Relaxed structures from a DFT study of the etch step (*N)2SiF2 + HCl(g) → (*N)SiClF2 + *NH (HCl breaking the Si-N back bond; once the site has reacted with 1 HF; the site also has a dative bond to *NH2) on β-Si3N4(0001) with 6.0 OH and 6.0 NH per nm²

They can include metastable forms, forms that only their symmetry keeps from distorting, and reference structures, such as a clean host or a free molecule. Many lattices were held, and may come from another functional. Learned potentials proposed many of the starting structures, and made any amorphous part.

A slab (1 Cl, 2 F, 37 H, 60 N, 8 O and 45 Si atoms), relaxed in r2SCAN+rVV10 with the first 60 atoms held:
153
Lattice="13.1581 0 0 -6.5791 11.3953 0 0 0 25" pbc="T T F"
H 10.907 0.976 6
H 6.859 1.361 6
H 1.971 1.461 6
H 4.328 4.775 6
H 0.28 5.159 6
H 8.55 5.26 6
H -2.251 8.573 6
H 6.859 8.958 6
H 1.971 9.058 6
H 4.546 1.866 6.36
H -0.657 2.727 6.36
H 9.269 3.005 6.359
H -2.033 5.664 6.36
H 5.922 6.525 6.36
H 2.689 6.803 6.359
H 4.546 9.463 6.36
H -0.657 10.323 6.36
H -3.89 10.602 6.359
N 8.772 0 7.197
Si 10.487 0.212 7.197
Si 7.731 1.379 7.197
Si 1.52 2.207 7.197
N -0.203 2.392 7.197
N 4.609 2.426 7.197
N 8.752 2.779 7.197
N 2.193 3.798 7.197
Si 3.908 4.011 7.197
Si 1.152 5.177 7.197
Si 8.099 6.006 7.197
N -1.97 6.225 7.197
N 6.376 6.191 7.197
N 2.173 6.577 7.197
N -4.386 7.597 7.197
Si -2.672 7.809 7.197
Si 7.731 8.975 7.197
Si 1.52 9.804 7.197
N -0.203 9.989 7.197
N 4.609 10.023 7.197
N -4.406 10.375 7.197
N 4.386 0 8.649
N 10.985 1.02 8.649
N 1.97 1.372 8.649
N 6.783 1.406 8.649
Si 5.059 1.591 8.649
Si -1.152 2.42 8.649
Si 9.251 3.586 8.649
N -2.193 3.799 8.649
N 4.406 4.818 8.649
N 0.203 5.205 8.649
N 8.549 5.171 8.649
Si -1.52 5.389 8.649
Si 5.427 6.218 8.649
Si 2.672 7.384 8.649
N 4.386 7.597 8.649
N -2.173 8.617 8.649
N 1.97 8.969 8.649
N 6.782 9.003 8.649
Si 5.059 9.188 8.649
Si -1.152 10.017 8.649
Si -3.908 11.183 8.649
Si 10.494 0.191 10.092
Si 7.748 1.369 10.087
Si 1.509 2.19 10.149
N -0.222 2.4 10.088
N 4.63 2.426 10.089
N 8.766 2.78 10.089
N 2.199 3.785 10.125
Si 3.911 3.998 10.097
Si 1.164 5.169 10.097
Si 8.088 6.013 10.089
N -1.952 6.212 10.101
N 6.361 6.204 10.102
N 2.172 6.585 10.097
N -4.38 7.593 10.108
Si -2.659 7.801 10.098
Si 7.745 8.987 10.098
Si 1.499 9.795 10.113
N -0.223 9.997 10.097
N 4.632 10.012 10.101
N -4.405 10.397 10.109
N 2.205 11.381 10.111
N 6.821 1.394 11.53
Si 5.107 1.61 11.546
Si -1.206 2.422 11.493
Si 9.229 3.592 11.547
N 4.398 4.825 11.543
N 8.494 5.158 11.541
Si 5.362 6.231 11.51
N -2.171 8.609 11.539
N 6.795 8.947 11.549
N 4.374 0.039 11.629
N 10.994 0.989 11.56
N 1.885 1.376 11.627
N 10.943 3.808 11.632
N 0.226 5.134 11.551
Si -1.485 5.386 11.558
Si 2.634 7.393 11.572
N 4.366 7.611 11.627
N 1.924 8.968 11.576
Si 5.084 9.181 11.559
Si -1.191 10.036 11.552
Si -3.93 11.229 11.586
N -0.222 2.441 12.948
N 4.761 2.559 12.92
N -2.006 6.254 12.94
N 2.174 6.475 12.926
N -0.213 10.061 12.947
N -4.44 10.318 12.939
Si 10.444 0.167 12.992
Si 7.731 1.33 13.002
N 8.758 2.716 12.955
Si 3.905 4.025 13.02
Si 1.189 5.105 13.017
Si 8.182 6.006 13.006
N 6.38 6.209 13.024
Si -2.677 7.836 13.008
Si 7.743 8.956 13.01
N 4.581 10.022 12.964
N 8.778 7.579 13.098
Si 1.465 9.779 13.056
N 2.182 11.36 13.124
N 2.217 3.731 13.195
Si 1.642 2.09 13.289
H -0.418 3.29 13.497
H -0.648 1.743 13.577
H 4.413 1.926 13.638
H 9.535 2.633 13.61
H 5.944 5.451 13.611
H 6.139 7.035 13.61
H -2.35 5.645 13.68
H 4.296 9.356 13.695
H -0.555 10.71 13.654
H 2.642 6.778 13.787
H -3.94 10.548 13.79
F 2.913 1.199 13.907
H 8.431 4.179 14.175
O 10.978 1.097 14.253
O 6.811 1.312 14.349
O 4.564 4.765 14.321
O 0.186 5.04 14.31
O 8.576 5.135 14.313
H -1.308 8.907 14.349
H 6.189 2.051 14.391
H -0.415 5.796 14.363
O -2.237 8.633 14.35
O 6.855 8.777 14.355
O 1.666 8.963 14.421
H 6.104 9.345 14.545
H 4.223 5.592 14.74
F 0.977 1.8 14.78
H 2.497 8.588 14.8
H 10.835 0.768 15.147
Cl 4.143 7.606 15.274

A slab (1 Cl, 2 F, 37 H, 60 N, 8 O and 45 Si atoms), relaxed in r2SCAN+rVV10 with the first 60 atoms held:
153
Lattice="13.1581 0 0 -6.5791 11.3953 0 0 0 25" pbc="T T F"
H 10.907 0.976 6
H 6.859 1.361 6
H 1.971 1.461 6
H 4.328 4.775 6
H 0.28 5.159 6
H 8.55 5.26 6
H -2.251 8.573 6
H 6.859 8.958 6
H 1.971 9.058 6
H 4.546 1.866 6.36
H -0.657 2.727 6.36
H 9.269 3.005 6.359
H -2.033 5.664 6.36
H 5.922 6.525 6.36
H 2.689 6.803 6.359
H 4.546 9.463 6.36
H -0.657 10.323 6.36
H -3.89 10.602 6.359
N 8.772 0 7.197
Si 10.487 0.212 7.197
Si 7.731 1.379 7.197
Si 1.52 2.207 7.197
N -0.203 2.392 7.197
N 4.609 2.426 7.197
N 8.752 2.779 7.197
N 2.193 3.798 7.197
Si 3.908 4.011 7.197
Si 1.152 5.177 7.197
Si 8.099 6.006 7.197
N -1.97 6.225 7.197
N 6.376 6.191 7.197
N 2.173 6.577 7.197
N -4.386 7.597 7.197
Si -2.672 7.809 7.197
Si 7.731 8.975 7.197
Si 1.52 9.804 7.197
N -0.203 9.989 7.197
N 4.609 10.023 7.197
N -4.406 10.375 7.197
N 4.386 0 8.649
N 10.985 1.02 8.649
N 1.97 1.372 8.649
N 6.783 1.406 8.649
Si 5.059 1.591 8.649
Si -1.152 2.42 8.649
Si 9.251 3.586 8.649
N -2.193 3.799 8.649
N 4.406 4.818 8.649
N 0.203 5.205 8.649
N 8.549 5.171 8.649
Si -1.52 5.389 8.649
Si 5.427 6.218 8.649
Si 2.672 7.384 8.649
N 4.386 7.597 8.649
N -2.173 8.617 8.649
N 1.97 8.969 8.649
N 6.782 9.003 8.649
Si 5.059 9.188 8.649
Si -1.152 10.017 8.649
Si -3.908 11.183 8.649
Si 10.485 0.19 10.085
Si 7.745 1.377 10.089
Si 1.52 2.19 10.148
N -0.215 2.393 10.085
N 4.627 2.421 10.09
N 8.766 2.785 10.093
N 2.2 3.789 10.116
Si 3.912 3.994 10.091
Si 1.162 5.169 10.096
Si 8.097 6.015 10.09
N -1.959 6.212 10.102
N 6.369 6.203 10.094
N 2.172 6.586 10.102
N -4.381 7.596 10.111
Si -2.662 7.806 10.1
Si 7.741 8.989 10.109
Si 1.496 9.798 10.108
N -0.225 9.993 10.1
N 4.627 10.012 10.099
N -4.415 10.405 10.11
N 2.196 11.385 10.106
N 10.968 1.002 11.545
N 6.816 1.411 11.533
Si 5.099 1.598 11.546
Si -1.206 2.407 11.478
N 4.419 4.815 11.535
N 8.514 5.164 11.544
Si 5.371 6.23 11.494
N -2.195 8.622 11.538
N 4.382 0.029 11.639
N 1.913 1.398 11.633
Si 9.242 3.594 11.552
N 10.959 3.8 11.635
N 0.22 5.131 11.552
Si -1.495 5.394 11.564
Si 2.637 7.402 11.571
N 4.37 7.603 11.63
N 6.79 8.938 11.565
N 1.938 8.977 11.565
Si 5.079 9.184 11.558
Si -1.186 10.022 11.562
Si -3.928 11.232 11.587
N -0.217 2.373 12.944
N 4.707 2.518 12.929
N -2.01 6.277 12.92
N 2.148 6.504 12.936
N 4.557 10.046 12.926
N -4.416 10.307 12.926
Si 10.437 0.181 12.98
Si 7.723 1.348 13.006
N 8.757 2.728 12.96
Si 3.92 4.023 13.001
Si 1.179 5.122 12.999
Si 8.217 6.009 13.015
N 6.395 6.181 12.998
Si -2.688 7.843 13.014
Si 7.724 8.981 13.045
Si 1.499 9.79 13.046
N -0.189 10.028 12.954
N 2.236 3.776 13.132
N 8.76 7.595 13.124
N 2.176 11.383 13.124
Si 1.631 2.163 13.29
H -0.451 3.215 13.487
H -0.642 1.66 13.561
H 4.328 1.886 13.631
H 9.524 2.655 13.627
H 6.009 5.381 13.552
H 6.064 6.949 13.606
H -0.541 10.66 13.671
H -1.814 5.827 13.809
H 2.56 6.841 13.805
H 4.57 9.481 13.775
H -3.935 10.547 13.784
F 2.759 1.181 13.983
H 8.401 4.178 14.185
O 10.989 1.089 14.253
O 6.794 1.33 14.347
O 4.578 4.734 14.317
O 0.13 5.005 14.271
O 8.519 5.134 14.339
H 6.137 2.041 14.351
O -2.236 8.627 14.361
H -1.291 8.834 14.384
O 1.78 8.967 14.404
O 6.862 9.137 14.395
H 4.287 5.586 14.712
H 6.221 8.545 14.833
H 2.655 8.717 14.757
F 1.022 2.279 14.868
H 0.489 4.486 15.004
H 10.915 0.706 15.134
Cl 4.397 7.607 15.282

A slab (2 F, 36 H, 60 N, 8 O and 45 Si atoms), relaxed in r2SCAN+rVV10 with the first 60 atoms held:
151
Lattice="13.1581 0 0 -6.5791 11.3953 0 0 0 25" pbc="T T F"
H 10.907 0.976 6
H 6.859 1.361 6
H 1.971 1.461 6
H 4.328 4.775 6
H 0.28 5.159 6
H 8.55 5.26 6
H -2.251 8.573 6
H 6.859 8.958 6
H 1.971 9.058 6
H 4.546 1.866 6.36
H -0.657 2.727 6.36
H 9.269 3.005 6.359
H -2.033 5.664 6.36
H 5.922 6.525 6.36
H 2.689 6.803 6.359
H 4.546 9.463 6.36
H -0.657 10.323 6.36
H -3.89 10.602 6.359
N 8.772 0 7.197
Si 10.487 0.212 7.197
Si 7.731 1.379 7.197
Si 1.52 2.207 7.197
N -0.203 2.392 7.197
N 4.609 2.426 7.197
N 8.752 2.779 7.197
N 2.193 3.798 7.197
Si 3.908 4.011 7.197
Si 1.152 5.177 7.197
Si 8.099 6.006 7.197
N -1.97 6.225 7.197
N 6.376 6.191 7.197
N 2.173 6.577 7.197
N -4.386 7.597 7.197
Si -2.672 7.809 7.197
Si 7.731 8.975 7.197
Si 1.52 9.804 7.197
N -0.203 9.989 7.197
N 4.609 10.023 7.197
N -4.406 10.375 7.197
N 4.386 0 8.649
N 10.985 1.02 8.649
N 1.97 1.372 8.649
N 6.783 1.406 8.649
Si 5.059 1.591 8.649
Si -1.152 2.42 8.649
Si 9.251 3.586 8.649
N -2.193 3.799 8.649
N 4.406 4.818 8.649
N 0.203 5.205 8.649
N 8.549 5.171 8.649
Si -1.52 5.389 8.649
Si 5.427 6.218 8.649
Si 2.672 7.384 8.649
N 4.386 7.597 8.649
N -2.173 8.617 8.649
N 1.97 8.969 8.649
N 6.782 9.003 8.649
Si 5.059 9.188 8.649
Si -1.152 10.017 8.649
Si -3.908 11.183 8.649
Si 10.486 0.192 10.082
Si 7.746 1.383 10.086
Si 1.523 2.189 10.145
N -0.212 2.39 10.083
N 4.627 2.415 10.096
N 8.766 2.788 10.094
N 2.204 3.783 10.109
Si 3.916 3.997 10.094
Si 1.166 5.161 10.092
Si 8.085 6.014 10.094
N -1.951 6.216 10.103
N 6.363 6.2 10.09
N 2.166 6.584 10.099
N -4.383 7.6 10.118
Si -2.663 7.805 10.103
Si 7.742 8.992 10.1
Si 1.501 9.802 10.098
N -0.222 9.991 10.105
N 4.614 10.007 10.106
N -4.403 10.403 10.111
N 2.196 11.39 10.105
N 10.964 1.019 11.534
N 6.816 1.4 11.533
Si -1.205 2.42 11.473
Si 9.238 3.612 11.55
N 4.408 4.822 11.524
N 0.223 5.1 11.542
N 8.525 5.175 11.542
Si 5.414 6.213 11.547
N -2.189 8.617 11.546
N 1.971 8.984 11.548
N 6.787 8.971 11.55
N 1.919 1.388 11.63
Si 5.099 1.602 11.557
N 10.959 3.806 11.639
Si -1.485 5.394 11.561
Si 2.649 7.389 11.565
N 4.372 7.59 11.647
Si 5.069 9.168 11.563
Si -1.175 10.012 11.571
Si -3.925 11.222 11.592
N 4.39 0.021 11.672
N -0.209 2.374 12.938
N 4.726 2.534 12.948
N 8.756 2.731 12.95
N 6.423 6.215 12.943
N -1.943 6.286 12.929
N 2.089 6.525 12.925
N -4.44 10.295 12.935
Si 10.454 0.197 12.967
Si 7.735 1.352 12.993
Si 3.934 4.054 13.001
Si 1.179 5.106 12.99
Si 8.129 5.997 13.018
Si -2.668 7.82 13.02
Si 7.748 8.921 12.982
Si 1.536 9.79 13.014
N -0.16 9.99 12.973
N 4.601 10.063 12.954
N 2.249 3.768 13.129
N 2.194 11.384 13.119
N -4.368 7.572 13.153
Si 1.647 2.159 13.276
H -0.438 3.218 13.481
H -0.616 1.664 13.562
H 4.304 1.908 13.632
H 9.515 2.696 13.626
H 6.083 6.896 13.619
H -0.485 10.667 13.663
H -1.829 5.792 13.807
H 2.458 6.864 13.806
H 5.152 9.795 13.769
H -3.868 10.462 13.756
F 2.776 1.168 13.971
O 10.997 1.081 14.261
O 6.804 1.317 14.335
H 6.103 1.989 14.278
H 8.36 4.216 14.25
O 4.371 4.896 14.331
O 0.149 4.97 14.28
H 5.297 5.179 14.266
O 8.567 5.159 14.346
H -1.294 8.885 14.343
O 6.72 8.903 14.294
O -2.231 8.641 14.36
O 1.972 8.957 14.36
H 2.88 9.125 14.63
F 1.029 2.24 14.86
H 0.532 4.422 14.98
H 10.641 0.85 15.124
H 7.17 8.679 15.116

A slab (1 Cl, 2 F, 37 H, 60 N, 8 O and 45 Si atoms), relaxed in r2SCAN+rVV10 with the first 60 atoms held:
153
Lattice="13.1581 0 0 -6.5791 11.3953 0 0 0 25" pbc="T T F"
H 10.907 0.976 6
H 6.859 1.361 6
H 1.971 1.461 6
H 4.328 4.775 6
H 0.28 5.159 6
H 8.55 5.26 6
H -2.251 8.573 6
H 6.859 8.958 6
H 1.971 9.058 6
H 4.546 1.866 6.36
H -0.657 2.727 6.36
H 9.269 3.005 6.359
H -2.033 5.664 6.36
H 5.922 6.525 6.36
H 2.689 6.803 6.359
H 4.546 9.463 6.36
H -0.657 10.323 6.36
H -3.89 10.602 6.359
N 8.772 0 7.197
Si 10.487 0.212 7.197
Si 7.731 1.379 7.197
Si 1.52 2.207 7.197
N -0.203 2.392 7.197
N 4.609 2.426 7.197
N 8.752 2.779 7.197
N 2.193 3.798 7.197
Si 3.908 4.011 7.197
Si 1.152 5.177 7.197
Si 8.099 6.006 7.197
N -1.97 6.225 7.197
N 6.376 6.191 7.197
N 2.173 6.577 7.197
N -4.386 7.597 7.197
Si -2.672 7.809 7.197
Si 7.731 8.975 7.197
Si 1.52 9.804 7.197
N -0.203 9.989 7.197
N 4.609 10.023 7.197
N -4.406 10.375 7.197
N 4.386 0 8.649
N 10.985 1.02 8.649
N 1.97 1.372 8.649
N 6.783 1.406 8.649
Si 5.059 1.591 8.649
Si -1.152 2.42 8.649
Si 9.251 3.586 8.649
N -2.193 3.799 8.649
N 4.406 4.818 8.649
N 0.203 5.205 8.649
N 8.549 5.171 8.649
Si -1.52 5.389 8.649
Si 5.427 6.218 8.649
Si 2.672 7.384 8.649
N 4.386 7.597 8.649
N -2.173 8.617 8.649
N 1.97 8.969 8.649
N 6.782 9.003 8.649
Si 5.059 9.188 8.649
Si -1.152 10.017 8.649
Si -3.908 11.183 8.649
Si 10.486 0.19 10.087
Si 7.746 1.376 10.088
Si 1.518 2.191 10.148
N -0.216 2.393 10.086
N 4.626 2.419 10.09
N 8.765 2.785 10.092
N 2.203 3.789 10.118
Si 3.914 3.994 10.094
Si 1.165 5.17 10.097
Si 8.094 6.014 10.09
N -1.957 6.212 10.104
N 6.368 6.204 10.096
N 2.171 6.587 10.101
N -4.381 7.596 10.114
Si -2.66 7.804 10.1
Si 7.743 8.989 10.1
Si 1.497 9.797 10.111
N -0.226 9.993 10.099
N 4.628 10.012 10.1
N -4.414 10.405 10.11
N 2.197 11.384 10.106
N 10.97 0.999 11.548
N 6.815 1.407 11.531
Si 5.099 1.596 11.545
Si -1.206 2.406 11.481
N 4.425 4.812 11.538
N 8.512 5.163 11.545
Si 5.371 6.23 11.5
N -2.194 8.621 11.539
N 4.376 0.028 11.638
N 1.908 1.395 11.633
Si 9.242 3.593 11.552
N 10.959 3.799 11.633
N 0.225 5.128 11.554
Si -1.488 5.389 11.563
Si 2.637 7.4 11.573
N 4.369 7.603 11.625
N 6.791 8.939 11.552
N 1.935 8.975 11.569
Si 5.075 9.182 11.561
Si -1.187 10.025 11.56
Si -3.931 11.234 11.585
N -0.216 2.381 12.946
N 4.713 2.514 12.928
N -1.993 6.272 12.923
N 2.16 6.498 12.936
N -0.195 10.039 12.95
N 4.573 10.044 12.935
N -4.432 10.308 12.93
Si 10.438 0.173 12.983
Si 7.726 1.342 13.003
N 8.756 2.726 12.959
Si 3.93 4.02 13.009
Si 1.189 5.121 13.001
Si 8.204 6.001 13.017
N 6.389 6.21 13.006
Si -2.669 7.832 13.012
Si 7.74 8.956 13.002
N 2.243 3.77 13.147
N 8.777 7.584 13.135
Si 1.493 9.783 13.055
N 2.176 11.377 13.119
Si 1.636 2.155 13.292
H -0.441 3.227 13.488
H -0.641 1.672 13.568
H 4.338 1.882 13.631
H 9.526 2.65 13.623
H 5.967 5.444 13.591
H 6.105 7.03 13.575
H -0.544 10.676 13.664
H -1.776 5.827 13.81
H 2.648 6.781 13.793
H 4.644 9.49 13.79
H -3.909 10.52 13.771
F 2.778 1.171 13.971
H 8.391 4.174 14.192
O 10.984 1.087 14.256
O 6.798 1.33 14.345
H 6.144 2.044 14.346
O 4.596 4.735 14.315
O 0.13 5.004 14.267
O 8.508 5.131 14.343
O 6.708 8.921 14.268
O -2.232 8.625 14.361
H -1.29 8.848 14.385
O 1.74 8.981 14.422
H 4.276 5.577 14.742
H 2.578 8.602 14.77
F 1.022 2.223 14.866
H 0.511 4.557 15.034
H 10.847 0.728 15.139
H 6.976 8.536 15.107
Cl 4.157 7.464 15.361

A slab (2 F, 36 H, 60 N, 8 O and 45 Si atoms), relaxed in r2SCAN+rVV10 with the first 60 atoms held:
151
Lattice="13.1581 0 0 -6.5791 11.3953 0 0 0 25" pbc="T T F"
H 10.907 0.976 6
H 6.859 1.361 6
H 1.971 1.461 6
H 4.328 4.775 6
H 0.28 5.159 6
H 8.55 5.26 6
H -2.251 8.573 6
H 6.859 8.958 6
H 1.971 9.058 6
H 4.546 1.866 6.36
H -0.657 2.727 6.36
H 9.269 3.005 6.359
H -2.033 5.664 6.36
H 5.922 6.525 6.36
H 2.689 6.803 6.359
H 4.546 9.463 6.36
H -0.657 10.323 6.36
H -3.89 10.602 6.359
N 8.772 0 7.197
Si 10.487 0.212 7.197
Si 7.731 1.379 7.197
Si 1.52 2.207 7.197
N -0.203 2.392 7.197
N 4.609 2.426 7.197
N 8.752 2.779 7.197
N 2.193 3.798 7.197
Si 3.908 4.011 7.197
Si 1.152 5.177 7.197
Si 8.099 6.006 7.197
N -1.97 6.225 7.197
N 6.376 6.191 7.197
N 2.173 6.577 7.197
N -4.386 7.597 7.197
Si -2.672 7.809 7.197
Si 7.731 8.975 7.197
Si 1.52 9.804 7.197
N -0.203 9.989 7.197
N 4.609 10.023 7.197
N -4.406 10.375 7.197
N 4.386 0 8.649
N 10.985 1.02 8.649
N 1.97 1.372 8.649
N 6.783 1.406 8.649
Si 5.059 1.591 8.649
Si -1.152 2.42 8.649
Si 9.251 3.586 8.649
N -2.193 3.799 8.649
N 4.406 4.818 8.649
N 0.203 5.205 8.649
N 8.549 5.171 8.649
Si -1.52 5.389 8.649
Si 5.427 6.218 8.649
Si 2.672 7.384 8.649
N 4.386 7.597 8.649
N -2.173 8.617 8.649
N 1.97 8.969 8.649
N 6.782 9.003 8.649
Si 5.059 9.188 8.649
Si -1.152 10.017 8.649
Si -3.908 11.183 8.649
Si 10.486 0.192 10.082
Si 7.746 1.383 10.086
Si 1.523 2.189 10.145
N -0.212 2.391 10.083
N 4.627 2.415 10.096
N 8.766 2.788 10.094
N 2.204 3.783 10.11
Si 3.916 3.997 10.094
Si 1.166 5.161 10.092
Si 8.085 6.014 10.095
N -1.951 6.217 10.103
N 6.363 6.2 10.09
N 2.166 6.584 10.099
N -4.383 7.6 10.119
Si -2.663 7.805 10.102
Si 7.742 8.992 10.1
Si 1.501 9.802 10.099
N -0.222 9.99 10.105
N 4.614 10.007 10.105
N -4.403 10.403 10.111
N 2.196 11.389 10.106
N 10.964 1.019 11.535
N 6.817 1.4 11.533
Si -1.205 2.42 11.473
N 4.407 4.821 11.524
N 0.223 5.102 11.542
N 8.525 5.175 11.542
Si 5.414 6.212 11.547
N -2.189 8.618 11.546
N 1.97 8.983 11.548
N 6.786 8.971 11.55
N 1.918 1.387 11.629
Si 5.1 1.602 11.558
Si 9.238 3.612 11.55
N -2.199 3.807 11.639
Si -1.485 5.395 11.562
Si 2.649 7.389 11.565
N 4.372 7.589 11.647
Si 5.068 9.167 11.562
Si -1.175 10.012 11.571
Si -3.924 11.222 11.592
N 4.39 0.021 11.672
N -0.209 2.377 12.936
N 4.728 2.535 12.948
N 6.423 6.214 12.943
N -1.945 6.287 12.929
N 2.094 6.521 12.925
N -4.439 10.295 12.935
Si 10.455 0.195 12.966
Si 7.737 1.351 12.993
N 8.758 2.73 12.951
Si 3.934 4.053 13.001
Si 1.18 5.105 12.99
Si 8.128 5.997 13.018
Si -2.67 7.821 13.02
Si 7.747 8.921 12.982
Si 1.535 9.789 13.014
N -0.161 9.99 12.972
N 4.598 10.059 12.954
N 2.249 3.766 13.132
N 2.195 11.383 13.118
N -4.37 7.572 13.153
Si 1.648 2.156 13.276
H -0.437 3.221 13.48
H -0.617 1.666 13.56
H 4.307 1.909 13.633
H 9.516 2.694 13.628
H 6.081 6.891 13.622
H -0.485 10.669 13.662
H -1.832 5.791 13.807
H 2.49 6.841 13.801
H 5.152 9.791 13.766
H -3.865 10.459 13.754
F 2.781 1.17 13.969
H 8.363 4.215 14.249
O 11.003 1.078 14.26
O 6.806 1.315 14.336
H 6.106 1.989 14.281
O 4.369 4.897 14.331
O 0.147 4.971 14.279
H 5.296 5.174 14.272
O 8.567 5.159 14.347
H -1.295 8.885 14.344
O 6.718 8.906 14.294
O -2.233 8.642 14.36
O 1.964 8.957 14.362
H 2.869 9.126 14.642
F 1.027 2.228 14.858
H 0.531 4.43 14.983
H 10.691 0.813 15.13
H 7.169 8.7 15.119

A slab (1 Cl, 2 F, 37 H, 60 N, 8 O and 45 Si atoms), relaxed in r2SCAN+rVV10 with the first 60 atoms held:
153
Lattice="13.1581 0 0 -6.5791 11.3953 0 0 0 25" pbc="T T F"
H 10.907 0.976 6
H 6.859 1.361 6
H 1.971 1.461 6
H 4.328 4.775 6
H 0.28 5.159 6
H 8.55 5.26 6
H -2.251 8.573 6
H 6.859 8.958 6
H 1.971 9.058 6
H 4.546 1.866 6.36
H -0.657 2.727 6.36
H 9.269 3.005 6.359
H -2.033 5.664 6.36
H 5.922 6.525 6.36
H 2.689 6.803 6.359
H 4.546 9.463 6.36
H -0.657 10.323 6.36
H -3.89 10.602 6.359
N 8.772 0 7.197
Si 10.487 0.212 7.197
Si 7.731 1.379 7.197
Si 1.52 2.207 7.197
N -0.203 2.392 7.197
N 4.609 2.426 7.197
N 8.752 2.779 7.197
N 2.193 3.798 7.197
Si 3.908 4.011 7.197
Si 1.152 5.177 7.197
Si 8.099 6.006 7.197
N -1.97 6.225 7.197
N 6.376 6.191 7.197
N 2.173 6.577 7.197
N -4.386 7.597 7.197
Si -2.672 7.809 7.197
Si 7.731 8.975 7.197
Si 1.52 9.804 7.197
N -0.203 9.989 7.197
N 4.609 10.023 7.197
N -4.406 10.375 7.197
N 4.386 0 8.649
N 10.985 1.02 8.649
N 1.97 1.372 8.649
N 6.783 1.406 8.649
Si 5.059 1.591 8.649
Si -1.152 2.42 8.649
Si 9.251 3.586 8.649
N -2.193 3.799 8.649
N 4.406 4.818 8.649
N 0.203 5.205 8.649
N 8.549 5.171 8.649
Si -1.52 5.389 8.649
Si 5.427 6.218 8.649
Si 2.672 7.384 8.649
N 4.386 7.597 8.649
N -2.173 8.617 8.649
N 1.97 8.969 8.649
N 6.782 9.003 8.649
Si 5.059 9.188 8.649
Si -1.152 10.017 8.649
Si -3.908 11.183 8.649
Si 10.488 0.186 10.087
Si 7.748 1.378 10.088
Si 1.52 2.192 10.149
N -0.215 2.396 10.087
N 4.623 2.42 10.086
N 8.771 2.785 10.094
N 2.198 3.793 10.116
Si 3.91 3.994 10.093
Si 1.163 5.175 10.099
Si 8.097 6.015 10.09
N -1.957 6.212 10.103
N 6.368 6.201 10.095
N 2.174 6.589 10.104
N -4.383 7.597 10.109
Si -2.664 7.804 10.098
Si 7.738 8.99 10.11
Si 1.493 9.799 10.103
N -0.227 9.994 10.098
N 4.626 10.007 10.099
N -4.419 10.408 10.11
N 2.197 11.384 10.106
N 10.975 0.993 11.549
N 6.813 1.412 11.527
Si 5.095 1.585 11.533
Si -1.205 2.402 11.481
N 4.422 4.807 11.542
N 8.52 5.167 11.542
Si 5.375 6.223 11.499
N -2.196 8.616 11.536
N 4.375 0.021 11.627
N 1.912 1.404 11.636
Si 9.248 3.599 11.552
N -2.191 3.802 11.638
N 0.231 5.163 11.565
Si -1.49 5.4 11.57
Si 2.64 7.408 11.571
N 4.37 7.596 11.631
N 6.786 8.94 11.564
N 1.921 8.972 11.562
Si 5.077 9.18 11.564
Si -1.195 10.018 11.554
Si -3.937 11.234 11.587
N 4.69 2.48 12.918
N -2.011 6.282 12.925
N 4.533 10.027 12.929
N -4.419 10.305 12.923
Si 10.433 0.17 12.983
Si 7.719 1.362 13.002
N -0.217 2.375 12.951
N 8.758 2.735 12.958
Si 3.94 3.996 13.005
Si 1.195 5.137 13.012
Si 8.217 6.01 13.016
N 6.398 6.156 12.997
N 2.161 6.537 12.973
Si -2.699 7.845 13.013
Si 1.493 9.812 13.028
N -0.202 10.026 12.953
N 8.744 0 13.113
N 2.248 3.789 13.13
N 8.753 7.597 13.122
Si 7.713 8.983 13.05
Si 1.627 2.18 13.295
H -0.458 3.217 13.489
H 6.041 5.321 13.516
H -0.646 1.661 13.568
H 4.315 1.847 13.619
H 9.522 2.656 13.629
H 2.846 6.668 13.727
H 6.033 6.878 13.654
H 4.379 9.419 13.738
H -0.536 10.691 13.651
H -1.838 5.824 13.815
H -3.943 10.548 13.784
F 2.726 1.179 13.998
H 8.41 4.187 14.201
O 10.986 1.079 14.255
O 6.79 1.338 14.342
O 4.625 4.652 14.327
O 0.148 5.015 14.283
O 8.537 5.142 14.341
H -1.317 8.922 14.321
H 6.127 2.044 14.351
O -2.243 8.642 14.353
O 1.958 9.115 14.412
O 6.858 9.143 14.4
H 1.836 8.172 14.544
H 4.413 5.523 14.755
H 6.197 8.544 14.801
F 1.023 2.339 14.878
H 0.494 4.453 14.992
H 10.944 0.669 15.127
Cl 4.498 7.434 15.237
